Compound  Symmetry  Case  Functional  Result
Mg<sub>4</sub>CdO<sub>5</sub>  C2/m, no. 12  -  HSE06  calculated minimum direct band gap 4.88 eV; calculated band gap with SOC 4.43 eV
Co<sub>12</sub>Ni<sub>12</sub>IrAu<sub>8</sub>  P-3, no. 147  (0001) slab  RPBE  carbon adsorption energy calculated with the RPBE functional 2.44 eV
Zn<sub>3</sub>SiAs<sub>2</sub>S<sub>2</sub>  P-4m2, no. 115  -  r2SCAN  total (electronic + ionic) dielectric constant ε<sub>0</sub> for screening of a point charge 10.5
CoGaAl<sub>2</sub>  Cmcm, no. 63  -  r2SCAN  max. atomic moment 0.59 μB; volume magnetization μ<sub>0M</sub> 0.00 T; abs(P(E<sub>F</sub>)) 0.00 %; energetic preference for ferromagnetism over the lowest-lying alternative ordering -11 meV per magnetic atom
Ba<sub>11</sub>Bi<sub>4</sub>Te<sub>5</sub>  Cc, no. 9  -  r2SCAN+rVV10  ΔE<sub>f</sub> -1.62 eV atom⁻¹
V<sub>16</sub>Cd<sub>8</sub>C<sub>11</sub>  R-3m, no. 166  (0001) slab  the study of adsorption in HSE06+D4 (starting from r2SCAN's structures)  adsorption energy of oxygen from HSE06 with the D4 dispersion correction 1.73 eV
HfTi<sub>2</sub>N<sub>3</sub>  P-3m1, no. 164  -  r2SCAN  crystal density 8.55 g/cm³; formation energy with respect to competing phases 37 meV per atom; cohesive energy 6.91 eV atom⁻¹; total DOS at the Fermi energy 0.35 per eV per atom
LiRhZn2  Fm-3m  -  r2SCAN  crystal density 7.55 g/cm³; formation energy with respect to competing phases -28 meV per atom; cohesive energy 2.92 eV atom⁻¹; total DOS at the Fermi energy 0.29 per eV per atom